We ran PBE0@PBE on trigonal Ga4Se3S [#156] ((0001) in-plane biaxial strain of -2.4%) and found that its calculated bandgap is 2.75 eV.

When rhombohedral MgInAlO4 [#160] (under uniaxial strain of -1% in the [1-100] direction) is calculated with PBE (remark: doubtful), the hole eff. mass (directional harmonic avg.) is 2.600 m_e.

We ran LDA on tetragonal Bi2S2Te [#109] (remark: doubtful) and found that its hole eff. mass (directional harmonic avg.) is 0.692 m_e.

We ran r2SCAN on trigonal HgSiBi2 [#156] (P = 1.5 GPa) and found that its electronic density of states near the Fermi level (within about 0.2 eV) is 0.471 states/eV per atom and its avg. Fermi velocity v_F is 4.833 10⁵ m/s.

We ran PBE on rhombohedral Sc4GaN5 [#166] and found that its ρ_calc is 4.769 g/cc, its ⟨d_NN⟩ is 2.226 Å, its lattice constant a is 3.170 Å, its unit-cell edge length c is 38.35 Å and its Ga-site bond length averaged over the 6 nearest neighbours is 2.187 Å.

As measured, SrCl2 (Fm-3m) has a Poisson's ratio of 0.292. As measured, SrCl2 (fluorite, Fm-3m) has a shear modulus of 14.69 GPa (300 K, Hill average from single-crystal constants, resonance), a longitudinal speed of sound of 4.284 km/s (single crystal, 298 K, isotropic Hill average from single-crystal elastic constants, Brillouin scattering), a transverse speed of sound of 2.173 km/s (298 K, isotropic Hill average from single-crystal constants, Brillouin scattering elastic constants) and a Debye temperature of 238.4 K (300 K, from elastic constants, Hill average from single-crystal constants). We ran PET-OMAD-S (machine-learned potential) on orthorhombic strontium chloride (SrCl2) [#58] and found that its G_Hill is 9.43 GPa, its E_VRH is 25.56 GPa, its ν (Hill average) is 0.355, its aggregate compressional wave velocity V_P is 3.941 km/s, its transverse sound velocity v_t of the polycrystalline aggregate is 1.869 km/s and its θ_D from the mean sound velocity is 196.2 K.

We ran LDA on MnS [R-3m] (+1.2% biaxial strain in the (0001) plane) and found that its electron band mass is 0.78 m_e.

When Pt5Ni3Ge2Si6 [Pm] (+2.4% uniaxial strain along [100]) is calculated with r2SCAN, the volume per atom is 14.3 Å³/atom.